With r2SCAN meta-GGA, we obtain for Hf on Al's site next to a vacancy of La in rhombohedral LaAlO3 [R-3c] (charge -2) (remark: such values missed their lab check) an O 1s XPS binding energy shift from the pristine host (initial-state approximation, one atom 4.3 Å away from the defect center) of -0.30 eV. Calculations on an O vacancy near the interface of orthorhombic HfO2(100) on amorphous Al2O3 (2.1 Å into the orthorhombic HfO2 from interface 2, at a site bonded to 3 Hf, Fermi level at the VBM of orthorhombic HfO2, against O2 molecules) with HISS (remark: one site in one model; not checked against measurements) yield a defect formation energy in charge state +2 of -2.17 eV, a defect formation energy in charge state +1 of 2.11 eV, a defect formation energy in charge state 0 of 6.71 eV, a defect formation energy in charge state -1 of 12.88 eV and a defect formation energy in charge state -2 of 18.76 eV. Calculations on the reaction Ti(CH3)2Cp2* → Ti(CH3)Cp2* + CH3* on Si-terminated C54-TiSi2(111) precovered with 5.5 I per nm² (supercell area of 1.82 nm²) with harmonic transition-state theory on rev-vdW-DF2 (remark: this method missed its lab check on clean surfaces' barriers; the surface itself rearranges; no saddle, and the path may rise further; may be too fast, as any rise to the separated fragments isn't counted) yield a log10 k_fwd (s⁻¹) at 200 °C of 9.9, a log10 k_fwd (s⁻¹) at 300 °C of 10.2 and a log10 k_fwd (s⁻¹) at 400 °C of 10.4. Calculations on the Al(Zn)–V(Zn) complex in IGZO (InGaZnO4) [P2/m] (cation-ordered cell, M = 1 μB at charge 0, M = 0 μB at charge -1) with DD-r²SCAN (remark: one charge is never the lowest (negative U); the carrier changes its orbital on the way; from an extrapolated curve; such barriers missed their lab check, and real ones can be far lower) yield a classical hole trapping barrier from configuration-coordinate potential energy curves, defect charge -1 before capture of 0.02 eV.